Calculations on the reaction AlMe2(OiPr) → C5H12AlO* + H* (by C-H scission; AlMe2(OiPr) = isopropoxodimethylaluminium) at a full inhibitor layer of acetylacetone (enol) (bound by Hacac → C5H7O2* + ½ H2; 2.7 per nm²) on pristine Cu(111) (cell footprint 1.48 nm², gas pressure set to 10 Pa) with transition-state theory on optB88-vdW//r²SCAN+rVV10 (remark: not checked against measurements; the inhibitors move aside, over an unknown barrier; with estimated vibrations) yield a lg(r_net / s⁻¹) per site, competing pathways excluded, T = 150 °C of -12.1.

Calculations on the reaction MoH2(C5H5)* + H2 → MoH3* + CpH on amorphous Si3N4 with 4.3 NH2 and 4.3 NH per nm², carrying the product of N-H* + MoCp2H2 → N-MoH2(C5H5)* + CpH (cell footprint 1.16 nm², gas pressure set to 10 Pa) with transition-state theory on rev-vdW-DF2//r²SCAN+rVV10 (remark: not checked against measurements; a lower path may exist; includes a rearrangement of the surface; its edge-sharing tetrahedra may be unusually reactive; one patch of a glass that a learned potential made; the product can fall back, so it assumes a further step that takes 1 s; the slab has a lower form; with estimated vibrations) yield a lg(r_net / s⁻¹) per site, competing pathways excluded, T = 150 °C of -17.0, a lg(r_net / s⁻¹) per site, competing pathways excluded, T = 250 °C of -16.0, a lg(r_net / s⁻¹) per site, competing pathways excluded, T = 350 °C of -13.8 and a lg(r_net / s⁻¹) per site, competing pathways excluded, T = 450 °C of -11.0.

Calculations on the reaction Ru(EtCp)2 → Ru(EtCp)* + EtCp* (Ru(EtCp)2 = bis(ethylcyclopentadienyl)ruthenium) on pristine Ru(10-10) (cell footprint 0.92 nm², gas pressure set to 10 Pa) with transition-state theory on optB88-vdW//r²SCAN+rVV10 (remark: r2SCAN+rVV10 missed its lab check on sticking probabilities; a higher saddle may lie on the way; crowded by its periodic images; its electronic state is in doubt; r2SCAN+rVV10's magnetism here may be an artefact; the adsorbed molecule has a nearly broken bond; the product can fall back, so it assumes a further step that takes 1 s; the saddle may be that of another motion; with estimated vibrations) yield a lg(r_net / s⁻¹) per site, competing pathways excluded, T = 150 °C of 2.1, a lg(r_net / s⁻¹) per site, competing pathways excluded, T = 250 °C of 1.7, a lg(r_net / s⁻¹) per site, competing pathways excluded, T = 350 °C of 1.5 and a lg(r_net / s⁻¹) per site, competing pathways excluded, T = 450 °C of 1.3.

With transition-state theory on r²SCAN+rVV10, we obtain for the reaction RuO4 → RuO3* + O* at a full inhibitor layer of 1-hexyne (bound by BuCCH → C6H9* + ½ H2; 5.6 per nm²), less one molecule per cell, on clean TiN(100) (cell footprint 1.78 nm², gas pressure set to 10 Pa) (remark: not checked against measurements; a surface atom is drawn up, over an unknown barrier; from a constrained structure, not a true saddle; its electronic state is in doubt; other bonds change too; the adsorbed precursor is ionized, so this holds only at about one per cell; the inhibitors move aside, over an unknown barrier; the top may be a constrained point on the way into the layer; the top of the way in, as none of the reaction's own was located; with estimated vibrations) a lg(r_net / s⁻¹) per site, competing pathways excluded, T = 150 °C of 4.3, a lg(r_net / s⁻¹) per site, competing pathways excluded, T = 250 °C of 4.3 and a lg(r_net / s⁻¹) per site, competing pathways excluded, T = 350 °C of 4.2.

With transition-state theory on HSE06-D3(BJ)//r²SCAN+rVV10, we obtain for the reaction Ru(tmm)(CO)3 → Ru(tmm)(CO)2* + CO (Ru(tmm)(CO)3 = tricarbonyl(trimethylenemethane)ruthenium) on OCH3-covered SiO2(101) in the α-cristobalite phase with an areal density of 4.9 OCH3/nm² (cell footprint 1.63 nm², gas pressure set to 10 Pa) (remark: r2SCAN+rVV10 missed its lab check on sticking probabilities) a lg(r_net / s⁻¹) per site, competing pathways excluded, T = 150 °C of -17.2, a lg(r_net / s⁻¹) per site, competing pathways excluded, T = 250 °C of -13.9, a lg(r_net / s⁻¹) per site, competing pathways excluded, T = 350 °C of -11.7 and a lg(r_net / s⁻¹) per site, competing pathways excluded, T = 450 °C of -10.0.

With transition-state theory on ωB97M-V//r²SCAN+rVV10, we obtain for the reaction Hf(NMe2)4 → HfC8H24N4(H)* (in which the surface's O-H bond parts, with what it took from the surface in brackets; Hf(NMe2)4 = tetrakis(dimethylamido)hafnium) at a full inhibitor layer of 1-octanethiol (bound by OctSH + OH* → C8H17S* + H2O; 4.2 per nm²), less one molecule per cell, on amorphous HfO2 surface with an OH density of 6.7 nm⁻² (cell footprint 1.19 nm², gas pressure set to 10 Pa) (remark: not checked against measurements; from a constrained structure, not a true saddle; one patch of a glass that a learned potential made; the product can fall back, so it assumes a further step that takes 1 s; the top may be a constrained point on the way into the layer; with estimated vibrations) a lg(r_net / s⁻¹) per site, competing pathways excluded, T = 150 °C of -0.7, a lg(r_net / s⁻¹) per site, competing pathways excluded, T = 250 °C of -3.9 and a lg(r_net / s⁻¹) per site, competing pathways excluded, T = 350 °C of -6.6.

Calculations on the reaction C4H11O3Si* + H2 → Si(nBu)(OH)3 + H* at a full inhibitor layer of butyltrihydroxysilane (bound by Si(nBu)(OH)3 + OH* → SiC4H11O3* + H2O; 3.6 per nm²) on amorphous Al2O3 with 7.2 OH per nm² (1.11 nm² cell, gas at 10 Pa) with transition-state theory on r²SCAN+rVV10 (remark: this method missed its lab check on layers' densities and losses; one patch of a glass that a learned potential made; the slab has a lower form) yield a lg(r_net / s⁻¹) per site, competing pathways excluded, T = 150 °C of -25.3, a lg(r_net / s⁻¹) per site, competing pathways excluded, T = 250 °C of -19.7, a lg(r_net / s⁻¹) per site, competing pathways excluded, T = 350 °C of -16.2 and a lg(r_net / s⁻¹) per site, competing pathways excluded, T = 450 °C of -13.8.

Calculations on the reaction MoOCl4 → MoOCl3* + Cl* at a full inhibitor layer of butanethiol (bound by BuSH → C4H9S* + ½ H2; 6.1 per nm²) on pristine W(110) (cell footprint 1.48 nm², gas pressure set to 10 Pa) with transition-state theory on r²SCAN+rVV10 (remark: not checked against measurements; each molecule is taken to wait as the bound ion; from a constrained structure, not a true saddle; the adsorbed precursor is ionized, so this holds only at about one per cell; the inhibitors move aside, over an unknown barrier; the product can fall back, so it assumes a further step that takes 1 s; the top may be a constrained point on the way into the layer; with estimated vibrations) yield a lg(r_net / s⁻¹) per site, competing pathways excluded, T = 250 °C of -10.6, a lg(r_net / s⁻¹) per site, competing pathways excluded, T = 400 °C of -5.9 and a lg(r_net / s⁻¹) per site, competing pathways excluded, T = 550 °C of -6.6.

Calculations on the reaction Ru(EtCp)2 → C14H17Ru* + H* (by C-H scission; Ru(EtCp)2 = bis(ethylcyclopentadienyl)ruthenium) at a full inhibitor layer of (dimethylamino)trimethylsilane (bound by SiMe3(NMe2) → SiC5H14N* + ½ H2; 1.9 per nm²) on bare Ir(111) (1.59 nm² cell, gas at 10 Pa) with transition-state theory on r²SCAN+rVV10 (remark: not checked against measurements; assumes that the H is carried off; with estimated vibrations) yield a lg(r_net / s⁻¹) per site, competing pathways excluded, T = 150 °C of -7.4, a lg(r_net / s⁻¹) per site, competing pathways excluded, T = 250 °C of -6.5 and a lg(r_net / s⁻¹) per site, competing pathways excluded, T = 350 °C of -5.8.

Calculations on the reaction MoCl5 → MoCl4* + Cl* at a full inhibitor layer of acetylacetone (enol) (bound by Hacac + OH* → C5H7O2* + H2O; 2.5 per nm²) on model Ru native oxide: disordered RuO2 overlayer on Ru(0001), 3.8 OH per nm² (cell footprint 1.57 nm², gas pressure set to 10 Pa) with transition-state theory on r²SCAN+rVV10 (remark: not checked against measurements; one patch of a glass that a learned potential made; the product can fall back, so it assumes a further step that takes 1 s; with estimated vibrations) yield a lg(r_net / s⁻¹) per site, competing pathways excluded, T = 250 °C of 3.8, a lg(r_net / s⁻¹) per site, competing pathways excluded, T = 400 °C of 0.4 and a lg(r_net / s⁻¹) per site, competing pathways excluded, T = 550 °C of -2.3.

Calculations on the reaction [C4H9O3P]H* + HfCl4 → [C4H9O3P]HfCl3* + HCl at a full inhibitor layer of butylphosphonic acid (bound by BuPO3H2 → PC4H10O3* + ½ H2; 5.2 per nm²), less one molecule per cell, on uncovered cubic TaN(100) in a distorted form (cell footprint 1.54 nm², gas pressure set to 10 Pa) with transition-state theory on optB88-vdW//r²SCAN+rVV10 (remark: not checked against measurements; from a constrained structure, not a true saddle; its electronic state is in doubt; the ideal slab's distortion is peculiar to this cell; the reference layer relaxed to a lower form; with estimated vibrations) yield a lg(r_net / s⁻¹) per site, competing pathways excluded, T = 150 °C of -17.1, a lg(r_net / s⁻¹) per site, competing pathways excluded, T = 250 °C of -14.0 and a lg(r_net / s⁻¹) per site, competing pathways excluded, T = 350 °C of -11.9.

With transition-state theory on rev-vdW-DF2//r²SCAN+rVV10, we obtain for the reaction O-H* + Ru(EtCp)2 → O-Ru(EtCp)* + EtCpH (Ru(EtCp)2 = bis(ethylcyclopentadienyl)ruthenium) at a full inhibitor layer of (dimethylamino)trimethylsilane (bound by SiMe3(NMe2) + H* → SiC3H9* + C2H7N; 2.5 per nm²) on amorphous Si2N2O with 1.7 NH2, 3.4 OH and 3.4 NH per nm² (1.18 nm² cell, gas at 10 Pa) (remark: not checked against measurements; from a constrained structure, not a true saddle; its edge-sharing tetrahedra may be unusually reactive; one patch of a glass that a learned potential made; the final products' energy is unknown; the slab has a lower form; with estimated vibrations) a lg(r_net / s⁻¹) per site, competing pathways excluded, T = 150 °C of -54.5, a lg(r_net / s⁻¹) per site, competing pathways excluded, T = 250 °C of -44.4 and a lg(r_net / s⁻¹) per site, competing pathways excluded, T = 350 °C of -37.5.

With transition-state theory on rev-vdW-DF2//r²SCAN+rVV10, we obtain for the reaction MoCl5 → MoCl4* + Cl* at a full inhibitor layer of bis(dimethylamino)dimethylsilane (bound by SiMe2(NMe2)2 + H* → SiC4H12N* + C2H7N; 2.0 per nm²) on amorphous MoO3 with 4.1 OH per nm² (a model of molybdenum's native oxide) (1.46 nm² cell, gas at 10 Pa) (remark: not checked against measurements; a product has no bond to the surface, and might desorb; a structure isn't fully relaxed; a surface atom is drawn up, over an unknown barrier; an unconfirmed saddle; one patch of a glass that a learned potential made; the product can fall back, so it assumes a further step that takes 1 s; with estimated vibrations) a lg(r_net / s⁻¹) per site, competing pathways excluded, T = 250 °C of -1.8, a lg(r_net / s⁻¹) per site, competing pathways excluded, T = 400 °C of -4.6 and a lg(r_net / s⁻¹) per site, competing pathways excluded, T = 550 °C of -6.4.